DFT results

2H-MoSe2 (P63/mmc) with V on 3.12% of the Mo sites (5.0×10²⁰ cm⁻³), bulk layered crystal, periodic array of neutral dopants, at the undoped r2SCAN+rVV10 lattice, no spin-orbit coupling by LAK on r2SCAN+rVV10 geometries (remark: not checked against measurements) -> host-core-aligned shift of the valence band maximum (VBM) with doping 0.070 eV, unfolded spectral weight of the valence band maximum 95 %, fraction of the valence band edge state on vanadium 5.6 %, CBM shift upon doping, with host-core alignment 0.030 eV, retained spectral weight at the conduction band minimum (CBM) 99 %, proportion of the CBM wavefunction residing on V 1.8 %
diamond-cubic Ge (Fd-3m), vacancy of Ge next to interstitial O, at the measured lattice, charge -1, spin 1/2, about Cs symmetry by r2SCAN on HSE06 geometries (remark: probably depends on the cell's size; sensitive to the k-mesh) -> integrated spin density summed over all Ge sites 0.97 electrons, integrated spin density summed over all O sites 0.03 electrons
H segregated at the Σ7 (321)[-111] symmetric tilt grain boundary in fcc Cu, Γ = 1/0.96 atoms/nm² by GGA-PBEsol (remark: only its sign in r2SCAN was checked against measurements) -> change in Griffith work of interfacial separation per solute atom (Rice-Wang, negative if embrittling), solute kept at the site where cleavage finds it -0.50 eV
wurtzite ZnO (P63mc), Cu on Zn's site next to F on O's site, charge +1, Cs symmetry by r²SCAN -> interatomic distance d_F–Zn from the defect F, averaged over 3 adjacent Zn atoms 2.093 Å, total spin magnetic moment 1 μB